First-principles data

Pm-3m RuAl(110) on top of Pn-3m Cu2O(110) was studied in r²SCAN+rVV10, where its interface dipole equals 0.49 eV. Within r²SCAN+rVV10, P6/mmm YCu5(10-10) on top of Pnna BiTaO4(100) is found to have an interface dipole of 0.06 eV. Within r²SCAN+rVV10, F-43m InSb(111)A on top of R-3m Sr3V2O8(0001) is found to have an interface dipole of 2.33 eV. Within r²SCAN+rVV10, I-42d AgInS2(101) on I-42d ZnSnAs2(101), fit 2 is found to have an interface dipole of 0.79 eV. Fm-3m ThGe(100) on top of Pn-3m Ag2O(100) was studied in r²SCAN+rVV10, where its interface dipole equals -1.49 eV. Within r²SCAN+rVV10, P63/mmc Lu(10-11) on Ia-3d Y3Al5O12(110) is found to have an interface dipole of 1.60 eV. Within r²SCAN+rVV10, P-42_1c Pd4Se(100) on top of P-4m2 AlGaAs2(100) [zincblende (110)] is found to have an interface dipole of 0.34 eV. Within r²SCAN+rVV10, Amm2 BaTiO3(100) on Cmcm BaZnOS(010) is found to have an interface dipole of 0.37 eV.